## non-crystalline In–Ga–Zn oxide with [In]:[Ga]:[Zn] = 4:2:3, O atom (neighbours Ga at 1.83 Å (which has 4 O), Zn at 2.00 Å (4 O), In at 2.11 Å (5 O); 2.72 Å from the defect) at an O vacancy (charge 0; the missing O was bonded to 2 In and 2 Zn; nearest metals Zn at 1.8 Å, In at 1.9 Å, Zn at 2.1 Å, In at 2.4 Å and Ga at 3.4 Å)
LAK on r²SCAN geometries results
remark: such values missed their lab check; a learned potential made the glass
¹⁷O QCC (C_Q): 2.98 MHz
electric field gradient asymmetry parameter: 0.33

## the reaction MoCp2Cl2* → MoCpCl2* + (Cp)* on Mo(110) precovered with 14.3 Al per nm², 1.75 nm² cell
r²SCAN+rVV10//rev-vdW-DF2 results
remark: the same calculation in rev-vdW-DF2 missed its lab check on clean surfaces' barriers; the clean surface's value is doubtful; the clean surface was searched harder than the layer; only an estimate, as no saddle converged; it binds differently on the clean surface
difference in gas-referenced transition-state energy between the covered and clean surfaces (covered − clean): 2.59 eV

## bare In0.5Ga0.5As(110), etch step *GaBr2 + Br2(g) → *GaBr2-Br + Br (on 1 As), where Br is shared with In (Br2 splitting its Br-Br bond; once the site has reacted with 2 Br2), 1.46 nm² cell
r²SCAN+rVV10 results
remark: not checked against measurements; a barrierless path may exist; a higher saddle may lie on the way; a lower path may exist; the alloy is an ordered stand-in; the reference surface relaxed to a lower form; the saddle covers only a later part of the step
energy barrier from the start of the reaction path: 0.72 eV
relative energy of the transition state, with the separated reactants as zero: -2.18 eV

## cubic BAs (boron arsenide) (F-43m), in hydrostatic tension
RPBE results
remark: not checked against measurements
σ_ideal in hydrostatic tension (true stress, first peak): 20.5 GPa
mean linear engineering strain corresponding to the ideal strength: 16 %

## zinc-blende silicon carbide, V_Si–P_Si, 3C polytype, charge 0, spin 3/2, about Cs symmetry, nucleus: P with 4 C at 1.75 to 1.84 Å, part of the defect, 4.91 Å from the atom with the most spin
HSE06 results
N↑ − N↓ in the atom's Voronoi cell: 0.008 electrons
s-orbital spin population in the atom's PAW sphere: -0.002 electrons
p-orbital spin population in the atom's PAW sphere: -0.007 electrons
atomic d spin population ρd (PAW sphere): 0.013 electrons

## sapphire (alumina), Zr_Al–C_O, charge 0, spin 1/2, about C1 symmetry, nucleus: Al with 5 O at 1.83 to 2.07 Å and 1 C at 1.94 Å, 1.94 Å from the atom with the most spin
HSE06 results
remark: the isotropic part lacks core polarization
a_iso(²⁷Al): -27.3 MHz
b(²⁷Al) = (A∥ − A_iso)/2: 2.31 MHz

## am-Ga2O3, Ga atom (bonded to 4 O at 1.80 to 1.92 Å), defect-free, quenched sample 5
r²SCAN results
remark: such values missed their lab check; a learned potential made the glass
⁷¹Ga quadrupole coupling C_Q (eQV_zz/h): 27.6 MHz
electric field gradient asymmetry parameter: 0.23

## a 5-layer stack of MoS2 in AbA BaB CbC BaB AbA stacking, sites lettered from the bottom, anions in capitals
optB86b-vdW results
remark: not checked against measurements; this method probably binds layers somewhat too strongly
interlayer binding energy per unit area per interface: 25.29 meV/Å^2

## HfO2 (amorphous, surface OH: 6.7 nm⁻²), band of the bend of OH bonded to two Hf (the 2nd highest in wavenumber of 6 such; 2 modes per cell), 1.2 nm² cell
PBEsol results
remark: not checked against measurements; one small patch, and a learned potential made the glass; rough, from few k-points
integrated IR absorption intensity per cell, summed over both in-plane polarisations: 330 km/mol

## the aqueous cleavage of the Si-Si bond of SiH2-SiH2 in the ring SiH2(SiH2)4 (a cluster model of amorphous silicon) by OH⁻, 3 further explicit waters, etchant at 1 mol/L, associative path
ωB97M-V/SMD//B3LYP-D4 results
remark: this method missed its lab check
activation free energy at 25 °C (largest rise from the reactants or any earlier minimum): 53.2 kJ mol⁻¹
decadic logarithm of the Eyring–Polanyi rate per bond in s⁻¹ at 25 °C with etchant at 1 mol dm⁻³: 3.5
dilute-limit log k at 25 °C (k = second-order Eyring rate constant per bond in M⁻¹ s⁻¹): 3.5

## a free-standing (101) film of 6 cation layers cut from tetragonal (P42/nmc) ZrO2, indexed on a 3.6 × 3.6 × 5.2 Å cell, bare, doped with 1 Ce for Zr per 45 Å² cell, dopants in the second cation layer
r²SCAN+rVV10 results
remark: not checked against measurements
E_sol(Ce) per Ce, fluorite CeO2 absorbed, monoclinic ZrO2 expelled: 0.340 eV per Ce
vacuum-level offset of the doped film minus that of the undoped film (dopant-side face relative to the opposite face): 0.01 eV

## GaN (10-10) surface, otherwise clean, reaction NH3(g) + CH3* → NH2* + CH4(g) (exchange with a surface group; the molecule's H atom bonds to the surface group's C atom, and the rest of the molecule stays on the surface) at a surface Ga atom, a neighbouring N bears H, 1.32 nm² cell
RPBE//r²SCAN+rVV10 results
remark: not checked against measurements; a higher saddle may lie on the way; the barrier may be largely the molecule's release from another site; the saddle covers only a later part of the step; the saddle covers only part of the step
Eb,rev referenced to the adsorbed products: 0.73 eV

## free-standing (001) slab of tetragonal (P42/nmc) Hf0.5Zr0.5O2 with 8 cation layers, indexed on a 3.6 × 3.6 × 5.2 Å cell, Hf and Zr in alternate planes, with 2 × (O replaced by 2 F) on each face per 26 Å² cell
r²SCAN+rVV10 results
remark: the same calculation in HSE06 missed its lab check; it may have no barrier to the lower form; only metastable; the k-mesh can miss a band edge
bulk-referenced IP of the surface with the higher vacuum energy: 8.80 eV
IP (bulk VBM, lower-vacuum-level side): 8.76 eV

## Cl + B(CH3)3 → HCl + B(CH2)(CH3)2 (abstraction, gas phase)
transition-state theory with Eckart tunneling on PBE0-D3(BJ)//ωB97X-D3(BJ) results
remark: a lower saddle may exist; overstated, as the saddle lies below the reactants
decadic logarithm of the reaction rate constant in cm³ per molecule per second at 100 °C in the high-pressure limit: -9.3
decadic logarithm of the reaction rate constant in cm³ per molecule per second at 200 °C in the high-pressure limit: -9.3
decadic logarithm of the reaction rate constant in cm³ per molecule per second at 300 °C in the high-pressure limit: -9.3
decadic logarithm of the reaction rate constant in cm³ per molecule per second at 400 °C in the high-pressure limit: -9.3

## C vacancy near the interface of SiO2 on the (11-20) face of 4H-SiC, 2.3 Å into the 4H-SiC from interface 1, at a site bonded to 4 Si
HSE06 results
remark: one site in one model; shallow levels aren't counted; the carrier is trapped on other atoms nearby; involves a charge that breaks a bond of the interface's own
equilibrium charge state for EF = E_VBM of 4H-SiC: 2 e
defect charge state with the Fermi level at the conduction band edge of 4H-SiC: -2 e

## hydroxylated anatase TiO2(001) at a terminal OH coverage of 4.7 nm⁻², surface O atom (bonded to H and 2 Ti; 1.2 Å below the adsorbate-free surface's top heavy atom) beside reacted NF3 (split into NO (with O from the slab, with no bond to the surface) and 3 × F (on Ti)), coverage 0.78 per nm²
PBEsol ΔSCF on r²SCAN+rVV10 geometries results
remark: its lab check passed, but had no case like this; the real surface's full reconstruction is left out; other products may be lower
O 1s core ionization energy (relative to the vacuum level of the surface with no adsorbate, calibrated using one experimental peak): 537.09 eV
O 1s relative binding energy (substrate line set to zero): 1.40 eV

## quartz-type germanium dioxide, Mg_Ge center, charge +1, spin 3/2, about C2 symmetry, nucleus: Mg with 4 O at 1.90 to 1.97 Å, part of the defect, 1.97 Å from the atom with the most spin
r²SCAN on HSE06 geometries results
remark: a lower, rearranged state exists; the ground state is unsure
²⁵Mg NQCC: 7.05 MHz
N↑ − N↓ in the atom's Voronoi cell: -0.014 electrons

## (111) face of bare aluminum, ordered monolayer of the phosphonic acid C12H27O3P (R-PO(OH)2 → RPO3* + H2, R = dodecyl)
r²SCAN+rVV10 on rev-vdW-DF2 geometries results
remark: not checked against measurements; a thicker slab binds a little more weakly; a small difference, which magnifies errors; at one density or more, the molecules pull a cation off the surface, and may etch it
energy change per molecule added on taking the packing density from 4.15 to 4.84 per nm² (negative if energy is released): -9.3 eV

## InP (indium phosphide), Ru_In center, net spin 1 μB at charge 0 and 2 μB at charge -1
HISS results
remark: such values missed their lab check
vertical emission energy for radiative capture of an electron by the defect in charge state 0: 0.19 eV
vertical absorption energy for exciting an electron from the defect at charge -1 to the conduction band: 0.65 eV
Eem^vert (h⁺ capture, initial q = -1): 1.08 eV
vertical absorption energy for exciting a valence band electron to the defect at charge 0: 1.54 eV

## wurtzite CdSe (P63mc), K on Cd's site, with the pure elements as reservoirs
rev-vdW-DF2 with HSE06 band edges results
remark: not converged with the cell's size; not checked against measurements
defect formation enthalpy with the Fermi energy at midgap: 0.60 eV
lowest-formation-energy charge state at midgap: -1 e

## Ti(CH3)Cl3 + AlH(CH3)2 → TiHCl3 + Al(CH3)3 (gas-phase ligand exchange)
ωB97M-V//ωB97X-D3(BJ) results
Eckart tunnelling factor κ at 100 °C for the highest TS: 1
Eckart tunnelling factor κ at 200 °C for the highest TS: 1
Eckart tunnelling factor κ at 300 °C for the highest TS: 1
Eckart tunnelling factor κ at 400 °C for the highest TS: 1

## cubic HfN (hafnium nitride) (Fm-3m), Ar at a vacancy trap on the N sublattice, Ar next to 6 Hf and 12 N
r²SCAN results
remark: not checked against measurements; the small cell strains the interstitial, raising its energy
ZPE-uncorrected E_bind(Ar_i–vacancy) with attraction taken as positive: 3.77 eV
vacancy trapping energy of interstitial argon with zero-point correction (positive when trapping is favorable): 3.79 eV

## O-vacancy defect near the interface of an amorphous ZrO2 film on amorphous SiO2, 5.7 Å into the amorphous ZrO2 from interface 2, at a site bonded to 3 Zr, Fermi level at the VBM of amorphous ZrO2, against O2 molecules
r²SCAN results
remark: one site in one model; a lower structure may be missing; not checked against measurements
formation energy (q = +2): 0.83 eV

## hydroxylated w-ZnO(0001) with a bridging OH coverage of 5.6 nm⁻², Sn atom (in C5H15N2Sn; bonded to 2 N and C, and to 2 O of the surface) of the adsorbed product of the step O-H* + SnMe(NMe2)3 → O-SnMe(NMe2)2* + HNMe2, coverage 0.92 per nm²
r²SCAN+rVV10 results
remark: the slab has an unscreened polarization field; the product may have lower forms
shortest Sn–N bond: 2.10 angstrom
d_max(Sn–N): 2.22 angstrom
internuclear distance of the tin-carbon bond: 2.18 angstrom
d_min(Sn_ads–O_surf): 2.00 angstrom
d_max(Sn–O_surf): 2.14 angstrom
height along the surface normal, measured from the adsorbate-free slab's topmost heavy atom: 1.5 angstrom

## non-crystalline In–Ga–Zn oxide with [In]:[Ga]:[Zn] = 3:2:1, O atom (bonded to 2 In and 1 Ga; to 3 In and 1 Ga without the defect; 3.86 Å from the defect) at an O vacancy (charge 0; the missing O was bonded to 3 In; nearest metals In at 1.9 Å, In at 1.9 Å, In at 2.5 Å, In at 3.0 Å and Ga at 3.4 Å)
r²SCAN results
remark: such values missed their lab check; a learned potential made the glass
¹⁷O QCC (C_Q): 5.94 MHz
electric field gradient asymmetry parameter: 0.42

## gaseous Cr(CO)4(OH2), name: aquatetracarbonylchromium
ωB97X-D3(BJ) results
minimum center–ligand bond length r(Cr–C): 1.835 angstrom
longest Cr–C distance from the central atom to a ligand: 1.899 angstrom
Cr–O interatomic distance (central atom to ligand): 2.114 angstrom
smallest ∠(C–Cr–C): 87 deg
θ_max(C–Cr–C): 171 deg
minimum C-Cr-O angle: 94 deg

## Ge-doped BP (F-43m, 3.12% of B sites substituted, 1.3×10²¹ cm⁻³), periodic array of neutral dopants, at the undoped r2SCAN lattice, no spin-orbit coupling
r²SCAN results
remark: not checked against measurements
band velocity at the Fermi surface normalized to the undoped band's (corrected for the dopant array's band folding): 1
spectral weight of the unfolded band at the Fermi surface: 82 %
Ge character of the band at the Fermi surface: 6.1 %
projected weight of the undoped band on the atom to be replaced, at the Fermi surface: 1.2 %

## Si (Fd-3m), interstitial Pt at the 30° Shockley partial, Burgers vector 1/6⟨112⟩, line along ⟨110⟩, glide plane (111), core structure: glide set, with its core atoms paired along the line, one defect per 15.4 Å of line
HSE06 on r²SCAN geometries results
remark: not checked against measurements
equilibrium charge state q at the dislocation core for EF = E_VBM + Eg/2: 0.00 e
ground-state charge of the defect in bulk material away from the dislocation, EF at the middle of the band gap: 0.00 e

## surface reaction SiH3N(CH3)2(ads) → SiH2N(CH3)2(ads) + H(ads) on Ni/Si-terminated NiSi(111) initially covered with N(CH3)2 at 3.5 per nm², 1.16 nm² cell
rev-vdW-DF2 results
remark: the barrier may be far too high, as the path may not begin at the reactant's lowest pose; getting through the layer probably has a higher barrier
Si-H bond length in the transition state (breaking bond): 2.10 angstrom
ν‡ (magnitude of the imaginary frequency, fixed slab): 445 1/cm
total net Bader charge of the adsorbed species in the TS geometry: -0.02 e
zero-point energy correction to the forward activation energy: -0.03 eV

## step HCOOH* → HCOO* + H* on hfac-precovered Rh(111) (1.3 hfac/nm²), 1.57 nm² cell, hfac: hexafluoroacetylacetonate
r²SCAN+rVV10//rev-vdW-DF2 results
remark: the same calculation in rev-vdW-DF2 missed its lab check on clean surfaces' barriers; any barrier to entering the layer is left out; the slab's lower magnetic state isn't used
apparent activation energy relative to the gas-phase reactant: -0.65 eV

## gaseous MoH(CH3O)Br4
ωB97X-D3(BJ) results
dipole moment μ: 3.75 D

## monoclinic BiSbTe3 (P2/m), Nb_Bi center, an ordered alloy
HSE06 results
remark: an unsure finite-size correction; spin-orbit coupling matters here, and is left out; less sure for a partly filled d or f shell; a charge may not be stable; this method missed its lab check
E(2+/+) - E_VBM: 0.13 eV
E_CBM - E(2+/+): 0.50 eV
E(+/0) - E_VBM: 0.27 eV
donor ionization energy (+/0): 0.36 eV
acceptor ionization energy (0/-): 0.52 eV
E_CBM - E(0/-): 0.11 eV